In3Ga2P3As2 (Imm2), +2% (001) biaxial strain by HISS => calculated band gap 1.5 eV
SrHfO3 (R-3) by DFT-LDA => calculated band gap 4.6 eV; vs experiment: SrHfO3 (cubic perovskite, Pm-3m): band gap 6.1 eV
Co3NiFe4 (Im-3m) by r²SCAN => calculated band gap 0.0 eV
K2NaSbO4 (I-4) by r²SCAN+D3(BJ) (remark: doubtful) => hole mass (harmonic mean over directions) 7.025 m_e
LuWN3 (P21/m) by GGA-PBEsol => bulk modulus 86 GPa
PbSbO2I (Cmcm) by GGA-PBEsol => formation energy -1.2 eV per atom
Y2Se3 (R-3c) by SOGGA => elastic constant C13 51.35 GPa, elastic constant C33 84.88 GPa, elastic constant C44 24.62 GPa, Poisson's ratio (Hill average) 0.367, longitudinal speed of sound in a polycrystal 4.261 km/s, transverse speed of sound in a polycrystal 1.950 km/s
Y2Mn2CoCuGe4 (C222) by HISS => magnetic moment 1.0 μB per atom
MoIrGe (F-43m) by LDA (VWN) => density of states within about 0.2 eV of the Fermi level 0.791 states/eV per atom, mean Fermi velocity 3.539 10⁵ m/s
BaYAg4 (C2/m) by HSE => density of states within about 0.4 eV of the Fermi level 0.527 states/eV per atom
BaBiAsB2O7 (R3) by MACE-MPA-0+D3(BJ) (machine-learned potential) (remark: doubtful: the cell and its end members may not have kept one structure) => energy of mixing from BaAs2B2O7 and BaBi2B2O7 in the R32 structure -15.45 meV/atom
Ba2CdC3N6 (C2/m) by PET-MAD-S 1.6 (machine-learned potential) (remark: doubtful: the cell and its end members may not have kept one structure) => energy of mixing from CdCN2 and BaCN2 in the R-3m structure 29.80 meV/atom